Computed values

r²SCAN+rVV10 gives the etch step (*O)2Si(OH)2 + H2O(g) + H2O(g) → (*O)Si(OH)3 + *OH + H2O(g) (H2O breaking the Si-O back bond, with a second H2O as the proton's relay; once the site has reacted with 1 H2O) on amorphous SiO₂ with a free OH density of 1.4 nm⁻² (Si center with Si-O distances of 1.61, 1.62, 1.63 and 1.63 Å before reaction, 1.63 Å bond cleaved, 1.45 nm² simulation cell) (remark: this method missed its lab check on barriers; a better way to the gas may need less; one patch of a glass that a learned potential made; one site of one small amorphous model; the barrier may be largely the molecule's release from another site; the surface is metastable, as it has a lower form) an overall Ea (max. rise from any state to a later one, incl. desorption) of 1.19 eV.
RPBE//r²SCAN+rVV10 predicts that the etch step (*N)2SiF2 + HF(g) + HF(g) → (*N)SiF3 + *NH + HF(g) (HF breaking the Si-N back bond, with a second HF as the proton's relay; once the site has reacted with 1 HF; the site also has a dative bond to *NH2) on β-Si₃N₄(0001) passivated by 6.0 NH₂ and 6.0 NH per nm² (1.50 nm² surface cell) (remark: not checked against measurements) has a net reaction energy including product desorption, relative to the separated reactants of 0.36 eV and an energy of the adsorbed product state with respect to the separated reactants of 0.11 eV.
PBEsol (partly with r²SCAN force constants) + T-matrix and Boltzmann transport gives Fe on B's site in BN (F-43m) (charge -2, 3 unpaired electrons, no free-carrier scattering, 1e20 defects/cm³) (remark: the same calculation in r2SCAN missed its lab check on dopants that give free carriers; the defect's scattering is probably a little low; leaves out scattering by the defect's spin or reorientation; from a small supercell, whose images affect the defect strongly) a lattice thermal conductivity κL at 300 K including only the force-constant perturbation of the defect of 416 W/(m·K).
PBEsol on r²SCAN+rVV10 geometries gives an orthorhombic (Pca2_1) Hf₀.₅Zr₀.₅O₂(111) ferroelectric capacitor with Ru(0001) electrodes at zero bias (6 cation planes thick, ordered alloy, hcp Ru strained to fit the film, abrupt single-domain model, polarization counted from cubic fluorite, with V in place of all the outermost cations and 1/2 O added for each outermost cation at its top interface, polarized toward the top interface) (remark: the same calculation in HSE06 missed its lab check; sensitive to spin; the film became distorted at an interface) an electron Schottky barrier height with polarization pointing away from the interface of 1.63 eV, an electron Schottky barrier height with polarization pointing toward the interface of 2.33 eV, a hole barrier height for polarization directed away from the interface of 2.38 eV and a p-type Schottky barrier with polarisation pointing towards the interface of 1.68 eV.
RPBE//rev-vdW-DF2 gives the reaction SiH3N(CH3)2* → N(CH3)2* + SiH3* on Si-terminated TaSi2(10-12) precovered with 11.8 Si per nm² (1.53 nm² cell) an activation energy from the adsorbed reactant of 0.48 eV, a reverse barrier height, Eb,rev, from products at infinite separation on the surface of 1.43 eV and a TS energy vs. gas-phase reactant of 0.39 eV.
RPBE predicts that an As dangling bond (backed by one Al, one Ga and one In) near the interface of Al₂O₃ on As-terminated In₀.₅Ga₀.₅As(001) (1.0 Å into the In0.5Ga0.5As from interface 2, the lower As-terminated (001) face of In0.5Ga0.5As against Al2O3, total charge 0, reaction: As• + H2S → As-SH + H) (remark: one path at one site in one model; the released atom ends up bonded, not free; an end point may not be fully relaxed; more than one step, with one saddle converged; the path dips below its end; HSE06 and r2SCAN have different tops; not checked against measurements) has an activation energy for the reverse reaction, Ea,r of 0.40 eV.
ωB97M-V//ωB97X-D3(BJ) gives gaseous Zn(allyl)2 (name: bis(allyl)zinc) a contribution of zinc 4s atomic orbitals to the molecular orbital holding the excess electron in the relaxed anion of 37 %, a contribution of carbon 2p atomic orbitals to the molecular orbital holding the excess electron in the relaxed anion of 24 %, a contribution of carbon 2s atomic orbitals to the molecular orbital holding the excess electron in the relaxed anion of 5 %, a contribution from outside the free atoms' occupied shells to the extra electron's orbital in the optimised anion of 32 % and a r.m.s. radius of the attached electron's orbital in the geometry-optimised anion of 2.7 Å.
HSE06-D3(BJ)//r²SCAN+rVV10 predicts that the etch step (*Ge)GeH3 + HF(g) + H2O(g) → *GeH + GeH3F(g) + H2O(g) (HF breaking the last Ge-Ge back bond, with H2O as the proton's relay) on H-covered Ge(111) with one adatom bound to each topmost Ge (1.25 nm² surface cell) (remark: its k-points omit Γ, so the gap may be too wide) has a calculated electronic band gap of the thin slab prior to the step, with surface states included of 1.82 eV, a highest occupied level of the slab relative to the vacuum level before reaction of -4.85 eV, an energy of the lowest unoccupied state of the initial slab, referenced to vacuum of -3.04 eV, a calculated HOMO–LUMO gap of the thin slab after the step (including surface states, any gaseous product removed) of 1.82 eV, a highest occupied eigenvalue of the reacted slab, referenced to the vacuum level, with no gas-phase products present of -4.87 eV and a vacuum-aligned lowest unoccupied level of the product slab, free of gaseous products of -3.05 eV.
DFT-r2SCAN gives Li on Ga's site next to Mn on Ga's site in wurtzite GaN (P63mc) (charge -1, Cs symmetry, local vibrational mode: the 7th highest of 7, in a phonon gap) (remark: its lab check passed, but had no case like this) a harmonic wavenumber of 392 cm^-1 and a harmonic vibrational wavenumber after ⁷Li → ⁶Li substitution of the defect Li atom of 418 cm^-1.
DFT-r2SCAN predicts that interstitial oxygen near the interface between amorphous ZrO₂ and the underlying amorphous Al₂O₃ (a-Al₂O₃, 0.9 Å from interface 1, bonding 2 Al + 1 Zr (charge +2) / 3 Al (charge -2), EF = Ev of a-ZrO₂, vs. the O₂ molecule) (remark: one site in one model; the defect moves or rebonds away from this site; not checked against measurements) has a defect formation energy in charge state +2 of -0.70 eV and a defect formation energy in charge state 0 of 0.22 eV.
r²SCAN+rVV10 gives a top Cu atom (originally bonded to 3 Br) carrying 1 acac (the surface has 1 Br fewer) on CuBr(110) slab (1.78 nm² surface cell) (remark: the whole slab distorted, so it may not be the real surface) a Bader charge of the Cu atom of 0.67 e, a sum of the Bader charges of the ligands of -0.76 e, an outward shift of the Cu atom of 0.19 Å, a bond length from the Cu atom to its nearest bonded surface atom of 2.36 Å and a number of surface bonds retained by the Cu atom of 2.
HSE06 (partly with r²SCAN force constants) + T-matrix and Boltzmann transport gives H on Se's site in zinc-blende ZnSe (F-43m) (charge +1, H relaxed off the site, no free-carrier scattering, 1e20 defects/cm³) (remark: the same calculation in r2SCAN missed its lab check on dopants that give free carriers) a mean inverse phonon lifetime at 0.5 THz from the defect mass difference alone of 0.025 ns⁻¹, a mean inverse phonon lifetime at 1 THz from the defect mass difference alone of 0.42 ns⁻¹, a mean inverse phonon lifetime at 1.5 THz from the defect mass difference alone of 2.2 ns⁻¹, a mean inverse phonon lifetime at 2 THz from the defect mass difference alone of 9.4 ns⁻¹ and a mean inverse phonon lifetime at 3 THz from the defect mass difference alone of 36 ns⁻¹.